First-principles data

amorphous SiO2 with 4.1 OH per nm², reaction O-H* + HfCp(NMe2)3 → O-Hf(C5H5)(NMe2)2* + HNMe2 (HfCp(NMe2)3 = (cyclopentadienyl)tris(dimethylamido)hafnium) at a full inhibitor layer of butylphosphonic acid (bound by BuPO3H2 + OH* → PC4H10O3* + H2O; 3.4 per nm²), 1.45 nm² cell, gas at 10 Pa / transition-state theory on optB88-vdW//r2SCAN+rVV10 (remark: not checked against measurements; from a constrained structure, not a true saddle; one patch of a glass that a learned potential made; the slab has a lower form; the true top may be higher; with estimated vibrations) / log k (base 10, k in s⁻¹) for the surface reaction from the adsorbed state at 250 °C: -13.3
amorphous Si3N4 with 4.3 NH2 and 4.3 NH per nm², reaction N-H* + HfCl4 → N-HfCl3* + HCl at a full inhibitor layer of 1,2-ethanedithiol (bound by ethanedithiol + NH2* → C2H5S2* + NH3; 3.4 per nm²), 1.16 nm² cell, gas at 10 Pa / transition-state theory on optB88-vdW//r2SCAN+rVV10 (remark: not checked against measurements; from a constrained structure, not a true saddle; its edge-sharing tetrahedra may be unusually reactive; one patch of a glass that a learned potential made; the reference layer relaxed to a lower form; the slab has a lower form; with estimated vibrations) / log k (base 10, k in s⁻¹) for the surface reaction from the adsorbed state at 250 °C: -6.3
a-HfO2 slab with 6.7 surface OH per nm², reaction O-H* + HfCp2Me2 → O-Hf(C5H5)Me2* + CpH (HfCp2Me2 = bis(cyclopentadienyl)dimethylhafnium) at a full inhibitor layer of trimethoxy(propyl)silane (bound by Si(nPr)(OMe)3 + H* → SiC5H13O2* + CH4O; 2.5 per nm²), supercell area 1.19 nm², p_gas = 10 Pa / transition-state theory on HSE06-D3(BJ)//r2SCAN+rVV10 (remark: not checked against measurements; from a constrained structure, not a true saddle; one patch of a glass that a learned potential made; other bonds change too; with estimated vibrations) / log k (base 10, k in s⁻¹) for the surface reaction from the adsorbed state at 250 °C: -26.4
a-Al2O3 slab with 7.2 surface OH per nm², reaction [C5H7O2]* + Mo(NtBu)2(NMe2)2 → NMe2* + [C5H7O2]Mo(NtBu)2(NMe2) (Mo(NtBu)2(NMe2)2 = bis(tert-butylimido)bis(dimethylamido)molybdenum) at a full inhibitor layer of acetylacetone (enol) (bound by Hacac + OH* → C5H7O2* + H2O; 3.6 per nm²), supercell area 1.11 nm², p_gas = 10 Pa / transition-state theory on HSE06-D3(BJ)//r2SCAN+rVV10 (remark: not checked against measurements; a lower path may exist; crowded by its periodic images; from a constrained structure, not a true saddle; one patch of a glass that a learned potential made; the slab has a lower form; with estimated vibrations) / log k (base 10, k in s⁻¹) for the surface reaction from the adsorbed state at 250 °C: -52.7